Crystal	Space group	Method	Remark	Formation energy referenced to the Cmmm phases of Fr₄CuBr₃ and Cs₄CuBr₃ [meV/atom]
Fr₃CsCuBr₃	Amm2, orthorhombic	HSE06	doubtful: it includes the strain energy of another functional's geometry	0.682